## Au2ClBr in P4/mmm
GGA-PBE results
mass per unit volume: 9.851 g/cm^3
average nearest-neighbour interatomic distance: 2.988 Å
unit cell dimension a: 3.559 Å
lattice constant c: 6.777 Å
average distance from the Au site to its 14 nearest neighbors: 3.237 Å

## monoclinic Tl₂FeNiO₄ in C2/c, no. 15
r²SCAN results
largest local magnetic moment (spin contribution): 3.570 Bohr magnetons

## monoclinic ordered WS₀.₂₅Se₁.₅Te₀.₂₅ in Cm, no. 8
r2SCAN+D3(BJ) results
remark: doubtful
CBM effective mass: 0.50 m_e

## RuPt in P-6m2, at 8 GPa
GGA-PBEsol results
atomic volume: 14 A^3/atom